Simulation summary

When the (100) face of löllingite-type ruthenium diarsenide (13.6 Å thick film) is calculated with LDA, the work function is 5.03 eV.
When a Pb(Sc) center (next to 4 S and 2 Se) in a sheet of Sc4S3Se3 (1-in-8 replacement) is calculated with SCAN (remark: doubtful: it includes the strain energy of another functional's geometry), the substitution energy is 4.75 eV.
When InGa3O6 (R3) is calculated with PBEsol, the energy of mixing from In2O3 and Ga2O3 in the R-3c structure is 21.54 meV/atom.
When NbTi3O8 (C2/m) is calculated with LAK (remark: doubtful), the density of states within about 0.4 eV of the Fermi level is 0.351 states/eV per atom.